Calculated properties

Formula & Case & Method & Remark & Result \\
\hline
regular zinc-oxygen bond near the interface of amorphous Al2O3 on amorphous InGa3Zn2O8 & 0.5 Å into the amorphous InGa3Zn2O8 from interface 2, total charge 0, reaction: Zn-O + H2 → Zn-H + H-O & hybrid DFT (HSE06) & one path at one site in one model; the H2 is bound to the site; the start is hardly a minimum; not checked against measurements & forward barrier 0.01 eV; reaction energy (final less initial state) -0.25 eV \\
O vacancy adjacent to the Si(001)/SiO2 interface in model 2 & 1.4 Å into the Si from interface 1, total charge 0, reaction: Si-Si + HF → Si-F + H-Si & r²SCAN+rVV10 & one path at one site in one model; may include a change elsewhere in the stack; not checked against measurements & forward barrier 1.49 eV; reverse barrier 1.91 eV; reaction energy (final less initial state) -0.43 eV \\
near-interfacial O vacancy in the Al2O3/GaAs(001) heterostructure (Ga-terminated substrate) & 0.1 Å into the amorphous Al2O3 from interface 1, the upper cation-terminated (001) face of GaAs against Al2O3, total charge +1, reaction: H in the O vacancy → the vacancy + H on a nearby anion & hybrid DFT (HSE06) & one path at one site in one model; not checked against measurements & forward barrier 1.44 eV \\
three-Ga-backed N dangling-bond trap near Si3N4 on polar-face Al0.25Ga0.75N & 0.9 Å into the Al0.25Ga0.75N from interface 2, the N face, (000-1), of Al0.25Ga0.75N against Si3N4, total charge 0, reaction: N• + H2 → N-H + H & r²SCAN+rVV10 & one path at one site in one model; the released atom ends up bonded, not free; the start is hardly a minimum; not checked against measurements & forward barrier 0.01 eV; reaction energy (final less initial state) -1.05 eV \\
regular indium-oxygen bond near the interface of amorphous HfO2 on amorphous In2O3 & 0.5 Å into the amorphous In2O3 from interface 1, total charge 0, reaction: among the atoms of In-O + H2, a step that breaks In-O, In-O, In-O, In-O, In-O, In-O and H-H and forms In-O, In-O, In-O, In-H, In-H, In-O, In-O, In-O and O-H & DFT (r2SCAN) & one path at one site in one model; a more direct path may be much lower; not checked against measurements & forward barrier 0.84 eV; reverse barrier 1.51 eV \\
an In dangling bond (backed by two P and one O) near the interface of HfO2 on In-terminated InP(001) & 0.9 Å into the InP from interface 2, the lower cation-terminated (001) face of InP against HfO2, total charge +1, reaction: In-H + H on an anion → bare In + H2 & HISS & one path at one site in one model; not checked against measurements & forward barrier 0.12 eV; reverse barrier 0.79 eV; reaction energy (final less initial state) -0.67 eV \\
Si3≡Si• dangling bond near the Si2N2O/Si(001) interface & 1.0 Å into the Si from interface 2, total charge 0, reaction: Si• + HF → Si-F + H & DFT (r2SCAN) & one path at one site in one model; a route with other bond changes is lower; the released atom ends up bonded, not free; not checked against measurements & forward barrier 1.04 eV; reverse barrier 1.62 eV \\
Si(001) surface covered with Si4O5N2 & Si dangling bond (backed by three Si, a model of the Pb1 centre) near the interface, 1.0 Å into the Si from interface 2, total charge 0, reaction: Si• + H2 → Si-H + H & HISS & one path at one site in one model; the released atom ends up bonded, not free; the same calculation in HSE06 missed its lab check & forward barrier 1.09 eV; reverse barrier 0.60 eV; reaction energy (final less initial state) 0.49 eV \\
a Si dangling bond (backed by two Si and one O) near the interface of HfO2/SiO2 on Si(001) & 0.5 Å into the Si from interface 4, the lower (001) face of Si against SiO2, total charge 0, reaction: Si• + H2O → Si-OH + H & LC-ωPBE & one path at one site in one model; the molecule starts bonded to another atom; the released atom ends up bonded, not free; not checked against measurements & forward barrier 1.63 eV; reaction energy (final less initial state) -0.22 eV \\
regular network O atom close to the interface in model 2 of amorphous SiO2 on amorphous InGaZnO4 & 1.2 Å into the amorphous InGaZnO4 from interface 1, total charge +1, reaction: O-H → H on another O, sought towards the channel's middle & HISS & one path at one site in one model; not checked against measurements & forward barrier 0.08 eV; reverse barrier 0.10 eV; reaction energy (final less initial state) -0.02 eV \\
regular O atom near the a-HfO2/a-InGa3Zn2O8 interface & 0.7 Å into the amorphous InGa3Zn2O8 from interface 1, total charge +1, reaction: O-H → H on another O, sought towards the channel's middle & HISS & one path at one site in one model; not checked against measurements & forward barrier 0.91 eV; reverse barrier 0.78 eV; reaction energy (final less initial state) 0.12 eV \\
an O vacancy near the interface of amorphous Al2O3 on amorphous InGaZn4O7 & 1.0 Å into the amorphous InGaZn4O7 from interface 1, total charge +1, reaction: H in the O vacancy → the vacancy + H on a nearby anion & DFT (r2SCAN) & one path at one site in one model; not checked against measurements & forward barrier 1.70 eV; reverse barrier 1.45 eV; reaction energy (final less initial state) 0.25 eV \\